DFT results

| crystal | space group | method | result |
|---|---|---|---|
| Bi$_{2}$Sr$_{3}$BaO | I4mm | r2SCAN+rVV10 | ΔE$_{f}$ -1.76 eV/atom |
| (100) GaGd$_{3}$O surface | Pm$\bar{3}$m | DFT (r2SCAN) | surface energy 1.00 J/m^2 |